HSE run on Cs3NaTe4 (space group Immm, #71) finished: lattice constant a = 5.886 Å, lattice constant b = 6.561 Å, lattice constant c = 20.61 Å, density = 3.889 g/cm³, mean distance to the nearest neighbour = 3.261 Å
r2SCAN+D3(BJ)-ATM run on C16H14IN3S2 (space group P1, #1) finished: mean electron mass = 3.77 electron masses
evGW@r2SCAN run on ZnSiO3 (space group Amm2, #38) finished: computed band gap = 6.7 eV
GGA-PBEsol run on Na2MgZrSeS3 (space group C2/m, #12), C2/m chemical order, 50% hetero-pairs finished: volume = 21 Å³ per atom
GGA-PBEsol run on TiAu6Ag (space group C2/m, #12) finished: energy of formation = -0.2 eV per atom
rVV10 run on IrSi4O10 (space group P4/ncc, #130) (remark: without LO-TO splitting) finished: top optical phonon = 1223 cm⁻¹
r²SCAN run on CsGeO6Cl (space group P312), -1.6% uniaxial strain along [11-20] finished: energy relative to the unstrained cell = 2.015 meV/atom, uniaxial stress, positive in tension = -2.481 GPa
HSE run on PbHfS3 (space group R3c, #161) finished: computed smallest direct gap = 2.109 eV, hole mass (harmonic mean over directions) = 0.649 m_e